DFT-r2SCAN gives Sr4CuAg3Zn2 in #8 ((001)-plane biaxial strain: +1%) a maximum first-shell bond length around strontium of 4.032 Å and an ε_⊥ (normal to the (001) plane) of -0.519 %.

DFT-r2SCAN gives Sr2Au3Ag4 in #69 (ε_[001] = +0.75%, uniaxial) a maximum first-shell bond length around strontium of 3.823 Å and a strain averaged over the two transverse directions of -0.220 %.

DFT-r2SCAN gives SrMg4O5 in C2/m (+4.5% biaxial strain in the (001) plane) a maximum first-shell bond length around strontium of 2.455 Å and an ε_⊥ (normal to the (001) plane) of -6.415 %.

DFT-r2SCAN predicts that SrCaIrAuIn4 in #1 ((001)-plane biaxial strain: +2%) has a maximum first-shell bond length around strontium of 3.695 Å and an ε_⊥ (normal to the (001) plane) of -2.024 %.

DFT-r2SCAN gives ordered Sr3Si0.75Ge0.25O in #6 (ε_[001] = +1.5%, uniaxial) a maximum first-shell bond length around strontium of 2.589 Å and a strain averaged over the two transverse directions of -0.306 %.

DFT-PBEsol predicts that strontium dioxide in #62 ((010)-plane biaxial strain: +0.5%) has a maximum first-shell bond length around strontium of 2.545 Å and an ε_⊥ (normal to the (010) plane) of -0.195 %.

DFT-HSE06 gives SrAuO2 in #12 (ε_[010] = -0.5%, uniaxial) a maximum first-shell bond length around strontium of 2.600 Å and a strain averaged over the two transverse directions of 0.112 %.

DFT-HSE06 gives Sr2NbN3 in #15 ((001)-plane biaxial strain: -1%) a maximum first-shell bond length around strontium of 2.861 Å and an ε_⊥ (normal to the (001) plane) of 0.671 %.

DFT-r2SCAN gives ordered Ba0.5Sr0.5RuO3 in #44 (ε_[001] = -0.75%, uniaxial) a maximum first-shell bond length around strontium of 3.062 Å and a strain averaged over the two transverse directions of 0.239 %.

DFT-r2SCAN gives ordered SrNiSn0.5Si1.5 in #8 (ε_[100] = +0.75%, uniaxial) a maximum first-shell bond length around strontium of 3.652 Å and a strain averaged over the two transverse directions of -0.167 %.

DFT-r2SCAN gives SrPd5Ga2 in #71 a maximum first-shell bond length around strontium of 3.987 Å.

DFT-r2SCAN predicts that Sr2YTaO6 in P21/c (at 12 GPa) has a maximum first-shell bond length around strontium of 2.851 Å and a dilatation ΔV/V of -6.637 %.

DFT-HSE06 gives Sr2GeO2Te2 in #12 (1.5 GPa) a maximum first-shell bond length around strontium of 2.559 Å and a dilatation ΔV/V of -3.053 %.

DFT-r2SCAN predicts that SrPbCu4O6 in #12 (ε_[100] = -3%, uniaxial) has a maximum first-shell bond length around strontium of 2.660 Å and a strain averaged over the two transverse directions of 1.065 %.

DFT-r2SCAN predicts that ordered Ba0.5Sr0.5NiZnGe2 in #21 (8 GPa) has a maximum first-shell bond length around strontium of 3.287 Å and a dilatation ΔV/V of -8.619 %.

DFT-r2SCAN gives Sr2Cu3O5 in #65 ((010)-plane biaxial strain: -2%) a maximum first-shell bond length around strontium of 2.642 Å and an ε_⊥ (normal to the (010) plane) of 1.671 %.

DFT-HSE06 predicts that SrS3 in Aea2 has a maximum first-shell bond length around strontium of 3.501 Å.

DFT-r2SCAN predicts that Ba2SrY3Ag3Sn3 in #44 has a maximum first-shell bond length around strontium of 3.319 Å.

DFT-HSE06 predicts that ordered Ba0.25Sr0.75O2 in #69 (ε_[001] = -1%, uniaxial) has a maximum first-shell bond length around strontium of 2.619 Å and a strain averaged over the two transverse directions of 0.232 %.